Q: What does PBEsol give for ordered Nb2Te2.5S0.5 (space group No. 8) (remark: doubtful: the cell and its end members may not have kept one structure)?
A: The energy of mixing ΔE_mix (reference states: Nb2Te3 and Nb2S3, both in space group C2/m) is 48.2 meV atom⁻¹.